Computed values

Task: estimate the r²SCAN+rVV10 result for wurtzite-type AlN with zinc substituted on 8.33% and zirconium on 8.33% of the cation sites ((0001) film at 0% biaxial strain, one quasi-random Al40Zn4Zr4N48 cell, lowest unconstrained path found for polarization reversal in 48 formula units) (remark: not checked against measurements).
Answer: energy barrier for polarization reversal 87.2 meV per formula unit

Q: What does r2SCAN give for a Zn atom (bonded to 3 O and 1 H; to 4 O without the defect; 1.92 Å from the defect) at an O vacancy holding one H (charge +1; as H on metal; the missing O was bonded to 1 Ga and 2 Zn; nearest metals Ga at 1.7 Å, Zn at 1.9 Å, Zn at 2.1 Å, Ga at 3.2 Å and Zn at 3.2 Å) in amorphous gallium-zinc oxide (1:5 Ga:Zn) (remark: such values missed their lab check; a learned potential made the glass)?
A: The C_Q(⁶⁷Zn) is 33.9 MHz and the electric-field-gradient (EFG) asymmetry η is 0.16.

Q: What does r²SCAN+rVV10 give for a surface Al atom (bonded to 5 O, and to Cl of the adsorbate; 0.1 Å below the adsorbate-free surface's top heavy atom) beside reacted HCl (split into Cl (on Al) and H (on O)) on bare (1-102) surface of α-Al2O3 (coverage 0.82 per nm²) (remark: other products may be lower)?
A: The shortest Al–O bond length is 1.78 Å, the largest bond length d(Al–O) is 2.19 Å and the Al–Cl(ads) bond length is 2.23 Å.

Q: What does r2SCAN give for a freestanding NW (wire axis ∥ [111], D = 0.57 nm) of AlOs [Pm-3m, #221] (10 atoms per repeat, as Al5Os5) (remark: this method missed its lab check on elements' work functions; partly reconstructed from the ideal cut; magnetic here, unlike the bulk, perhaps spuriously)?
A: The Φ is 4.58 eV.

Q: What does HSE06 on r²SCAN geometries give for an O atom (bonded to 1 Ga and 3 Zn; to 1 In, 1 Ga and 2 Zn without the defect; 3.51 Å from the defect) at interstitial H (charge -1; as a hydroxyl; nearest metals Zn at 2.3 Å, Zn at 2.7 Å, Zn at 2.7 Å, Ga at 2.8 Å and In at 2.8 Å) in amorphous In-Ga-Zn oxide (In:Ga:Zn = 1:1:4) (remark: such values missed their lab check; a learned potential made the glass; metals trap two of the electrons, and in HSE06 such forms are almost never as stable as charge +1; includes a lasting rearrangement of the glass)?
A: The ¹⁷O quadrupolar coupling constant C_Q is -2.59 MHz.

Task: estimate the PBE0-D3(BJ)//ωB97X-D3(BJ) result for the gas-phase dissociative electron attachment e⁻ + P(iPr)3 → P(iPr)2⁻ + iPr (remark: not checked against measurements).
Answer: 0 K thermochemical limit for the reaction 1.81 eV

Q: What does harmonic transition-state theory on r²SCAN+rVV10//rev-vdW-DF2 give for Mo(NH3)(CO)4* dissociation to Mo(CO)4* + NH3* on β-Mo2N(001) (Mo/N termination) (remark: the same calculation in rev-vdW-DF2 missed its lab check on barriers; only an estimate, as no saddle converged)?
A: The decadic logarithm of the forward rate coefficient in s⁻¹ at 200 °C is 6.7, the decadic logarithm of the forward rate coefficient in s⁻¹ at 300 °C is 7.8 and the decadic logarithm of the forward rate coefficient in s⁻¹ at 400 °C is 8.5.

Q: What does r2SCAN give for an O atom (bonded to 2 Ga and 1 Zn; 2.54 Å from the defect) at an O vacancy holding one H (charge -1; as H on metal; the missing O was bonded to 2 Ga and 1 Zn; nearest metals Ga at 1.3 Å, Ga at 1.7 Å, Zn at 2.1 Å, Ga at 3.0 Å and Ga at 3.5 Å) in amorphous mixed oxide of indium, gallium and zinc in the atomic proportions 1:4:1 (remark: not checked against measurements; a learned potential made the glass; metals trap two of the electrons, and in HSE06 such forms are almost never as stable as charge +1; without the cell's charged background, about 0.2 eV higher per unit of positive charge; with the core hole its sign may differ)?
A: The O 1s binding energy shift in the initial-state approximation, relative to the O mean in the pristine film is -0.24 eV and the ΔE_B(O 1s, initial state) with respect to the same site in the defect-free cell is 0.16 eV.

Q: What does harmonic transition-state theory on r²SCAN+rVV10//rev-vdW-DF2 give for the reaction Si2H6* → 2 SiH3* on Ru(10-15) precovered with 2.4 Me-amd per nm² (1.69 nm² cell, Me-amd: N,N'-dimethylacetamidinate) (remark: the same calculation in rev-vdW-DF2 missed its lab check on clean surfaces' barriers; an adsorbate has partly split; an adsorbed state may be short-lived; it may split as it lands; the barrier may be far too high, as the path may not begin at the reactant's lowest pose; only an estimate, as no saddle converged)?
A: The decadic logarithm of the forward rate coefficient in s⁻¹ at 200 °C is 6.0, the decadic logarithm of the forward rate coefficient in s⁻¹ at 300 °C is 7.2 and the decadic logarithm of the forward rate coefficient in s⁻¹ at 400 °C is 8.0.

Q: What does CCSD(T)//ωB97X-D3(BJ) give for the gas-phase dissociative electron attachment e⁻ + PtCp(OH) → Pt(OH) + Cp⁻ (remark: not checked against measurements)?
A: The 0 K thermochemical limit for the reaction is 1.79 eV.

Q: What does PBEsol ΔSCF on r²SCAN+rVV10 geometries give for a surface Zn atom (bonded to O and 2 F, and to Cl of the adsorbate; 0.1 Å below the adsorbate-free surface's top heavy atom) beside reacted TaCl5 (split into Cl4Ta (on F, O and Zn) and Cl (on Zn)) on fluorinated wurtzite ZnO(10-10) slab, 11.9 F per nm² (coverage 0.75 per nm²) (remark: its lab check passed, but had no case like this; the surface is metastable, as it has a lower form; its calibration, in a metal, may not carry over; other products may be lower)?
A: The Zn 2p3/2 binding energy (referenced to the vacuum level of the adsorbate-free surface, calibrated to one measured line) is 1028.79 eV.

Task: estimate the r2SCAN result for an In atom (bonded to 5 O; 3.22 Å from the defect) at an O vacancy (charge 0; the missing O was bonded to 1 In and 2 Ga; nearest metals Ga at 1.7 Å, Ga at 1.8 Å, In at 2.6 Å, In at 3.2 Å and Zn at 3.5 Å) in amorphous mixed oxide of indium, gallium and zinc in the atomic proportions 2:3:1 (remark: not checked against measurements; a learned potential made the glass; with the core hole its sign may differ).
Answer: In 1s binding energy shift in the initial-state approximation, relative to the In mean in the pristine film 0.30 eV and ΔE_B(In 1s, initial state) with respect to the same site in the defect-free cell -0.01 eV

Task: estimate the binary-encounter-Bethe (BEB) theory on Hartree-Fock orbitals with an ωB97M-V threshold result for gaseous CHF2I (name: difluoroiodomethane) (remark: this method missed its lab check).
Answer: peak total electron-impact ionisation cross-section 8.55 Å²

Task: estimate the DD-PBE0 on HSE06 geometries result for the Al_Hf-Cu_i complex in monoclinic hafnium(IV) oxide (charge +3, spin 1/2, about C1 symmetry, nucleus: Cu with 5 O at 1.80 to 2.36 Å, 1 Al at 2.53 Å and 1 Hf at 2.68 Å, part of the defect, 3.24 Å from the atom with the most spin) (remark: transition-metal guests' couplings missed their lab check).
Answer: Fermi contact contribution to the ⁶³Cu hyperfine coupling -1.48 MHz and ⁶³Cu anisotropic hyperfine constant b (A∥ = a + 2b) -1.67 MHz

Q: What does LDA give for polar orthorhombic ZrO2 whose cation sites are 3.12% Y and 3.12% Gd, with 1.56% of the O sites vacant to compensate (stress-free, one quasi-random Zr30YGdO63 cell, single domain, axis 1 the long one and 3 along the polarization as counted from fluorite) (remark: not checked against measurements)?
A: The elastic stiffness C44 is 81 GPa, the elastic stiffness C55 is 80 GPa and the elastic stiffness C66 is 114 GPa.

Q: What does r2SCAN give for an In atom (bonded to 4 O; to 5 O without the defect; 2.27 Å from the defect) at an O vacancy with one H 4.2 Å away (charge -1; as H on metal; the missing O was bonded to 1 In and 2 Ga; the metals nearest to the vacant site are Zn at 1.7 Å, In at 1.8 Å, In at 2.3 Å, In at 2.4 Å and Ga at 3.5 Å) in amorphous mixed oxide of indium, gallium and zinc in the atomic proportions 4:1:1 (remark: not checked against measurements; a learned potential made the glass; metals trap two of the electrons, and in HSE06 such forms are almost never as stable as charge +1; without the cell's charged background, about 0.2 eV higher per unit of positive charge; with the core hole its sign may differ)?
A: The In 1s binding energy shift in the initial-state approximation, relative to the In mean in the pristine film is 0.88 eV and the ΔE_B(In 1s, initial state) with respect to the same site in the defect-free cell is 0.37 eV.

Q: What does r2SCAN give for a suspended (110)-oriented film, 1.1 nm in thickness, of Al3Os2 [I4/mmm, #139] (5 atomic layers, 300 K, current along [1-10], by projection on atomic spheres)?
A: The relative contribution of atomic layer 1 from the top (aluminum and osmium) to the ballistic conductance is 30.0 %, the relative contribution of atomic layer 2 from the top (aluminum and osmium) to the ballistic conductance is 14.2 % and the relative contribution of atomic layer 3 from the top (aluminum and osmium) to the ballistic conductance is 11.7 %.

Task: estimate the RPBE//rev-vdW-DF2 result for adsorbed RhH(PF3)4 on Rh(111) with preadsorbed PF3 at 1.9 per nm² (1.57 nm² cell) (remark: the same calculation in rev-vdW-DF2 missed its lab check on clean surfaces; it binds differently on the clean surface).
Answer: change in E_ads with respect to the pristine surface (positive = less strongly bound) -0.38 eV

Task: estimate the r²SCAN+rVV10//rev-vdW-DF2 result for the reaction SiHCl3* → SiCl3* + H* on Si-terminated Mo3Si(110) precovered with 3.7 PF3 per nm² (1.35 nm² cell) (remark: the same calculation in rev-vdW-DF2 missed its lab check on clean surfaces' barriers).
Answer: activation barrier relative to the adsorbed reactant 0.46 eV

Task: estimate the HSE06-D3//r²SCAN+rVV10 result for NO adsorbed at the hydroxylated (111) facet of bixbyite-structured In2O3 bearing 3.4 bridging OH groups per nm² (coverage 0.56 per nm², intact) (remark: not checked against measurements).
Answer: adsorption energy E_ads (negative = exothermic) -0.27 eV

Q: What does HSE06 on r²SCAN+rVV10 geometries give for the SnS-type monolayer SiGeS2 with Si and S in the upper half and Ge and S in the lower half (in a form with no polar shift, on the polar form's lattice) (remark: not checked against measurements)?
A: The E − E_polar is 1229.66 meV per 4-atom cell.

Task: estimate the r²SCAN+rVV10 result for the reaction N-H* + P(NMe2)3 → N-P(NMe2)2* + HNMe2 (first ligand exchange) on β-Si3N4(0001) surface with 6.0 NH2/nm² and 6.0 NH/nm² (1.50 nm² cell).
Answer: calculated thin-slab band gap with surface states for the starting surface 3.70 eV and calculated E_gap (thin slab, incl. surface states, TS) 3.25 eV

Task: estimate the rev-vdW-DF2 result for the band of the Si-O stretch of O bonded to Mo and Si (mixed with the Mo-O stretch of O bonded to Mo and Si; one mode per cell) at the reacting site after the step O-MoOCl3* + NH3 → O-MoOCl2(NH2)* + HCl (earlier: MoOCl4 binds at O-H and loses Cl as HCl) on SiO2(101) (α-cristobalite, 4.9 single silanols/nm²) (1.6 nm² cell) (remark: not checked against measurements; the product may have lower forms).
Answer: absolute IR intensity A per cell (E-field perpendicular to the surface) 150 km/mol

Q: What does PBEsol ΔSCF on HSE06 geometries give for an O atom (bonded to 3 Al at 1.75 to 1.92 Å; 2.6 Å from the defect's centre; 2.8 Å into the amorphous Al2O3 from the interface at the Ga face (0001) of GaN) at an O vacancy with added 2 F (charge 0; 0.7 Å into the amorphous Al2O3 from the interface at the Ga face (0001) of GaN) in a stack of Al2O3-covered GaN(0001) (remark: atoms' shifts narrowly missed their lab check; one small model of the interface; the glass has partly ordered)?
A: The O 1s chemical shift from the average binding energy in the bulk-like region of the amorphous Al2O3 in the absence of the defect is -0.06 eV, the initial-state component of the O 1s binding-energy shift, referenced to the average peak position inside the pristine a-Al2O3 is 0.01 eV and the final-state shift ΔE_FS(O 1s) vs. the mean line inside a-Al2O3 without the defect is -0.07 eV.

Task: estimate the PBEsol on r²SCAN geometries result for Os dissolved in iridium(IV) oxide [P42/mnm, #136] (rich limits set by the pure elements or spontaneous vacancies, ignoring other compounds) (remark: the same calculation in r2SCAN missed its lab check).
Answer: activation energy for Ir-vacancy-mediated diffusion at equilibrium under Ir-rich conditions, referenced to the most stable site 7.64 eV and Q (V_Ir mechanism, equilibrium, O-rich, from the most stable site) 4.98 eV

Task: estimate the HSE06 result for a pair made of substitutional Au and interstitial vanadium in elemental silicon (charge -1, spin 3/2, about C3v symmetry, nucleus: Si with 3 Si at 2.34 to 2.35 Å, 1 Au at 2.46 Å and 1 V at 2.72 Å, 2.72 Å from the atom with the most spin, mean of 3 alike) (remark: sensitive to the k-mesh; the isotropic part lacks core polarization).
Answer: smallest-magnitude principal value of the ²⁹Si hyperfine tensor 20.8 MHz, ²⁹Si A-tensor principal component of second-largest magnitude 24.0 MHz and largest-magnitude principal value of the ²⁹Si hyperfine tensor 28.0 MHz

Q: What does LDA give for RP-phase Ba4Ti3O10 ((001) film at +2% biaxial strain, space group Fmm2, the ideal Ruddlesden-Popper cell's axes a ≤ b, single domain at 0 K and fixed strain) (remark: the same calculation in r2SCAN+rVV10 missed its lab check; the cell is polar, so this may be a frozen ferroelectric's response)?
A: The large-signal out-of-plane permittivity over ±1 MV/cm is 28.5, the out-of-plane ΔP at 1 MV/cm is 2.44 μC/cm² and the out-of-plane W_st at 1 MV/cm is 1.22 J/cm³.

Q: What does LAK on r²SCAN geometries give for an O atom (bonded to 1 Ga and 3 Zn; 3.34 Å from the defect) at an O vacancy with one H 2.7 Å away (charge -1; as H on metal; the missing O was bonded to 1 In, 1 Ga and 1 Zn; the metals nearest to the vacant site are Ga at 1.6 Å, Zn at 1.7 Å, In at 2.3 Å, Zn at 3.2 Å and Zn at 3.7 Å) in amorphous mixed oxide of indium, gallium and zinc in the atomic proportions 5:1:6 (remark: such values missed their lab check; a learned potential made the glass; it may ionize in a larger cell; metals trap two of the electrons, and in HSE06 such forms are almost never as stable as charge +1)?
A: The ¹⁷O quadrupolar coupling constant C_Q is -2.72 MHz.

Task: estimate the r²SCAN on HSE06 geometries result for the C_B-Mg_B complex in boron nitride [F-43m, #216] (charge +1, spin 1/2, about Cs symmetry, nucleus: Mg with 4 N at 1.83 to 1.85 Å, part of the defect, 1.85 Å from the atom with the most spin).
Answer: C_Q(²⁵Mg) 8.74 MHz and integrated spin magnetization in the atom's Voronoi volume 0.022 electrons

Task: estimate the r2SCAN result for Zr substituting for W in amorphous W64B20N16 (mean over sites) (remark: not checked against measurements; a learned potential made the glass; other atoms move most in some hops; some hops end in hardly any well; sites were chosen for an easy hop of the host's atom).
Answer: vacancy exchange barrier with a neighboring W vacancy 0.55 eV

Task: estimate the HSE06 result for Li on Ga's site next to S on N's site in wurtzite GaN [P63mc] (charge +1, spin 1, about Cs symmetry, nucleus: S with 3 Ga at 2.26 to 2.29 Å and 1 Li at 2.29 Å, part of the defect, 3.13 Å from the atom with the most spin) (remark: the isotropic part lacks core polarization).
Answer: ³³S principal hyperfine coupling constant of smallest magnitude 11.6 MHz, ³³S HFC tensor principal component (intermediate in magnitude) 14.6 MHz and ³³S principal hyperfine coupling constant of largest magnitude 22.1 MHz

Task: estimate the harmonic transition-state theory on optB88-vdW//rev-vdW-DF2 result for the ZrBr4* + H* → ZrBr3* + HBr* step on the Si-terminated ZrSi2 (021) surface (cell axes ordered c < a < b) (remark: the same calculation in rev-vdW-DF2 missed its lab check on barriers; the path's real top is probably higher; only an estimate, as no saddle converged).
Answer: log10 of the forward rate constant in s⁻¹ at 200 °C, per site at unit coverages -8.3, log10 of the forward rate constant in s⁻¹ at 300 °C, per site at unit coverages -4.5, log10 of the forward rate constant in s⁻¹ at 400 °C, per site at unit coverages -1.7 and log10 of the reverse reaction rate per site in s⁻¹ at unit coverages and 300 °C 5.4